Computed values

We ran HSE06 on r2SCAN geometries on a Ga atom (bonded to 4 O; to 6 O without the defect; 2.09 Å from the defect) at an O vacancy (charge +2; the missing O was bonded to 2 Ga and 1 Zn; nearest metals Ga at 1.8 Å, Zn at 2.0 Å, Ga at 2.1 Å, Ga at 3.3 Å and Ga at 3.7 Å) in low-density non-crystalline InGaZnO4 (mass density 5.53 g/cm³) (remark: such values missed their lab check; a learned potential made the glass) and found that its ⁷¹Ga quadrupole coupling constant (C_Q) is 20.5 MHz.

When a Ga atom (bonded to 5 O; 3.44 Å from the defect) at an O vacancy (charge 0; the missing O was bonded to 3 Ga; nearest metals Ga at 1.5 Å, Ga at 1.6 Å, Ga at 2.2 Å, Ga at 3.4 Å and Ga at 3.5 Å) in amorphous Ga2O3 is calculated with LAK on r2SCAN geometries (remark: such values missed their lab check; a learned potential made the glass), the ⁷¹Ga quadrupole coupling constant (C_Q) is 15.1 MHz.

When a Ga atom (bonded to 4 O; 3.93 Å from the defect) at an O vacancy (charge +2; the missing O was bonded to 4 In; nearest metals In at 2.1 Å, In at 2.2 Å, In at 2.6 Å, In at 2.9 Å and In at 3.5 Å) in a-InGaZnO (In:Ga:Zn = 2:1:1) is calculated with HSE06 on r2SCAN geometries (remark: such values missed their lab check; a learned potential made the glass), the ⁷¹Ga quadrupole coupling constant (C_Q) is -6.6 MHz.

We ran DFT (r2SCAN) on a Ga atom (bonded to 5 O; 2.50 Å from the defect) at an O vacancy holding two H (charge +2; as one H on metal and a hydroxyl; the missing O was bonded to 3 Ga; nearest metals Ga at 1.8 Å, Ga at 1.9 Å, Ga at 2.2 Å, Ga at 3.4 Å and Ga at 3.7 Å) in amorphous gallium zinc oxide with an atomic Ga:Zn ratio of 5:1 (remark: such values missed their lab check; a learned potential made the glass) and found that its ⁷¹Ga quadrupole coupling constant (C_Q) is -20.1 MHz and its EFG tensor asymmetry is 0.55.

We ran HSE06 on r2SCAN geometries on a Ga atom (bonded to 4 O; 3.86 Å from the defect) at an O vacancy (charge +2; the missing O was bonded to 4 In; nearest metals In at 2.4 Å, Ga at 2.4 Å, In at 2.6 Å, In at 2.7 Å and In at 2.7 Å) in amorphous In-Ga-Zn oxide (In:Ga:Zn = 3:1:1) (remark: such values missed their lab check; a learned potential made the glass; the structure isn't a minimum in HSE06) and found that its ⁷¹Ga quadrupole coupling constant (C_Q) is 18.2 MHz.

We ran DFT (r2SCAN) on a Ga atom (bonded to 4 O; 3.14 Å from the defect) at an O vacancy (charge +2; the missing O was bonded to 2 In and 1 Ga; nearest metals Ga at 2.2 Å, In at 2.5 Å, In at 2.6 Å, Ga at 3.1 Å and In at 3.4 Å) in a-InGaZnO (In:Ga:Zn = 1:4:1) (remark: such values missed their lab check; a learned potential made the glass) and found that its ⁷¹Ga quadrupole coupling constant (C_Q) is 28.5 MHz and its EFG tensor asymmetry is 0.65.

When a Ga atom (bonded to 5 O; 3.46 Å from the defect) at interstitial H (charge -1; as H on metal; nearest metals Ga at 1.6 Å, Zn at 1.8 Å, Ga at 3.0 Å, Ga at 3.3 Å and Zn at 3.4 Å) in a-InGaZnO (In:Ga:Zn = 1:3:2) is calculated with LAK on r2SCAN geometries (remark: such values missed their lab check; a learned potential made the glass; usually not the lowest form at this charge; the sign means little, as η is near 1), the ⁷¹Ga quadrupole coupling constant (C_Q) is -13.3 MHz.

We ran HSE06 on r2SCAN geometries on a Ga atom (bonded to 4 O at 1.84 to 1.97 Å) in a-InGaZnO (In:Ga:Zn = 2:1:2) (defect-free, quenched sample 3) (remark: such values missed their lab check; a learned potential made the glass) and found that its ⁷¹Ga quadrupole coupling constant (C_Q) is 28.6 MHz.